- GeSi2N4 in P21/m, (010) surface, 5.9-Å-thick slab: PBE+D3 (remark: doubtful: it includes the strain energy of another functional's geometry) surface energy γ 2.6 J/m2
- AlGaNAs in P3m1, (11-20) surface, 5.4-Å-thick slab: MACE-MPA-0 (machine-learned potential) surface energy γ 0.4 J/m2
- Ga2AsP in Cm, (010) surface, 17.6 Å film: MACE-MPA-0+D3(BJ) (machine-learned potential) surface energy γ 0.9 J/m2
- AlGaPSb in R3m, (11-20) surface, 8.2-Å-thick slab: DFT (PBE) (remark: doubtful: it includes the strain energy of another functional's geometry) surface energy γ 0.5 J/m2
- Ni2CoSi6 in I4/mmm, (100) surface, 7.6-Å-thick slab: r2SCAN meta-GGA surface energy γ 1.6 J/m2
- Si2CGe in R3m, (11-20) surface, 10.0-Å-thick slab: PBE+D3(BJ) (remark: doubtful: it includes the strain energy of another functional's geometry) surface energy γ 0.7 J/m2
- Li2LuIn in Fm-3m, (110) surface, 9.6 Å film: DFT (PBE) surface energy γ 0.9 J/m2
- LuF3 in P-3m1, (10-10) surface, 6.7-Å-thick slab: DFT (PBEsol) surface energy γ 0.3 J/m2